Computed values

crystal; symmetry; case; theory; remark; result
L12 TiCo3; Pm-3m; -; DFT-PBEsol; -; "average DOS within approximately ±0.2 eV of the Fermi level 1.312 states/eV per atom; mean magnitude of the group velocity on the Fermi surface 2.312 10⁵ m/s; spin polarization near EF -43.90 %; max. atomic spin moment ms 0.927 μ_B"
Al2Co2Ti3; C2/m, no. 12; -1.5% biaxial strain in the (001) plane; DFT-PBE; -; average DOS within approximately ±0.2 eV of the Fermi level 0.855 states/eV per atom
AlLa2PtSn2; Imm2, no. 44; +2.4% biaxial strain in the (001) plane; rev-vdW-DF2; -; "average DOS within approximately ±0.2 eV of the Fermi level 0.698 states/eV per atom; strain energy per atom 9.899 meV per atom; ⟨σ∥⟩ (tension positive) 2.352 GPa"
Li4BaMgSi2; Pmm2; -3.6% biaxial strain in the (100) plane, other dimensions held; DFT-PBEsol; doubtful: the average over energy may be far from the value at the Fermi level itself, and can even change the other way; average DOS within approximately ±0.2 eV of the Fermi level 0.163 states/eV per atom
Pt3Se5Te; P3m1, no. 156; -; DFT-PBE; doubtful: the average over energy may be far from the value at the Fermi level itself, and can even change the other way; average DOS within approximately ±0.2 eV of the Fermi level 0.269 states/eV per atom
B2 nickel monoaluminide; Pm-3m, no. 221; -1.6% biaxial strain in the (111) plane; DFT (LDA); -; "average DOS within approximately ±0.2 eV of the Fermi level 0.384 states/eV per atom; mean magnitude of the group velocity on the Fermi surface 7.697 10⁵ m/s; strain energy per atom 7.830 meV per atom; ⟨σ∥⟩ (tension positive) -6.902 GPa"
Ag2In3; C2/m, no. 12; at 1 GPa; DFT-PBEsol; doubtful: the k-mesh, or the interpolation on it, may be too coarse; average DOS within approximately ±0.2 eV of the Fermi level 0.359 states/eV per atom
AgAu2; P6_3/mmc, no. 194; -; optB88-vdW; -; average DOS within approximately ±0.2 eV of the Fermi level 0.249 states/eV per atom
AlMnZr2; Fm-3m, no. 225; -; rSCAN; -; "average DOS within approximately ±0.2 eV of the Fermi level 0.792 states/eV per atom; mean magnitude of the group velocity on the Fermi surface 2.156 10⁵ m/s; spin polarization near EF -18.38 %; max. atomic spin moment ms 3.842 μ_B"
AgAl2Cu; P-6m2, no. 187; -1% biaxial strain in the (0001) plane; DFT-PBEsol; -; "average DOS within approximately ±0.2 eV of the Fermi level 0.235 states/eV per atom; ⟨σ∥⟩ (tension positive) -2.331 GPa"
InNbV2; Ama2, no. 40; -0.75% biaxial strain in the (001) plane; DFT-PBEsol; -; average DOS within approximately ±0.2 eV of the Fermi level 1.236 states/eV per atom
ordered Hf0.5Ti0.5Si; P2_1/m, no. 11; -1.2% biaxial strain in the (001) plane; DFT-PBEsol; -; "average DOS within approximately ±0.2 eV of the Fermi level 0.275 states/eV per atom; strain energy per atom 4.371 meV per atom; ⟨σ∥⟩ (tension positive) -3.571 GPa"
Li2NiTiS4; P2/m; -; DFT-PBEsol; -; "average DOS within approximately ±0.2 eV of the Fermi level 0.501 states/eV per atom; spin polarization near EF -22.54 %; max. atomic spin moment ms 0.263 μ_B"
auricupride (AuCu3); -; at 12 GPa; DFT (r2SCAN); -; average DOS within approximately ±0.2 eV of the Fermi level 0.231 states/eV per atom
AgCo; P-6m2, no. 187; -; PW91; -; "average DOS within approximately ±0.2 eV of the Fermi level 0.981 states/eV per atom; mean magnitude of the group velocity on the Fermi surface 3.427 10⁵ m/s; spin polarization near EF -69.51 %; max. atomic spin moment ms 1.832 μ_B"
SSeSn4Te2; Pm, no. 6; on the lattice of Ge4SSeTe2; DFT (LDA); doubtful; average DOS within approximately ±0.2 eV of the Fermi level 0.064 states/eV per atom
Al6Si; C2/m, no. 12; -; revPBE+D3(BJ); doubtful: the k-mesh, or the interpolation on it, may be too coarse; average DOS within approximately ±0.2 eV of the Fermi level 0.386 states/eV per atom
SnV3; P6_3/mmc, no. 194; on the lattice of Mn3Sn; DFT (r2SCAN); -; average DOS within approximately ±0.2 eV of the Fermi level 1.106 states/eV per atom
MoP (molybdenum phosphide); P-6m2, no. 187; -2.4% uniaxial strain along [0001], other dimensions held; DFT (r2SCAN); -; "average DOS within approximately ±0.2 eV of the Fermi level 0.392 states/eV per atom; mean magnitude of the group velocity on the Fermi surface 6.179 10⁵ m/s; strain energy per atom 13.94 meV per atom; stress along the uniaxial loading direction (positive for tension) -13.04 GPa"
NbN; P63mc; -; WC; -; "average DOS within approximately ±0.2 eV of the Fermi level 0.296 states/eV per atom; mean magnitude of the group velocity on the Fermi surface 3.214 10⁵ m/s"
CuMgSn; F-43m, no. 216; -; MS2; -; "average DOS within approximately ±0.2 eV of the Fermi level 0.333 states/eV per atom; mean magnitude of the group velocity on the Fermi surface 10.21 10⁵ m/s"
alpha-O4Sr2V; I4/mmm, no. 139; -; SCAN; -; "average DOS within approximately ±0.2 eV of the Fermi level 0.283 states/eV per atom; spin polarization near EF 97.53 %; max. atomic spin moment ms 0.990 μ_B"
ordered Ta0.25Nb0.75W; Cmmm, no. 65; -; WC; -; average DOS within approximately ±0.2 eV of the Fermi level 0.685 states/eV per atom
Cu2GeSiSr2; Pmm2, no. 25; -2% biaxial strain in the (001) plane; DFT-PBEsol; -; "average DOS within approximately ±0.2 eV of the Fermi level 0.595 states/eV per atom; strain energy per atom 5.116 meV per atom; ⟨σ∥⟩ (tension positive) -1.780 GPa"